First-principles data

At the a learned potential (on structures that it relaxed and DFT didn't) level, Ni7MgGe4O16 (R-3m) (ion: O, by: vacancy, directions: 3) shows a 3D percolation barrier for oxygen vacancy hopping, computed with a machine-learning force field (MLFF) of 1.52 eV.